The (701) facet of Cu in Fm-3m (stepped surface with (100) terraces, unreconstructed) was studied in RPBE on rescaled PBEsol geometries (remark: not checked against measurements), where its electron work function equals 4.2 eV. When Cu (Fm-3m) is measured, the work function is 4.59 eV.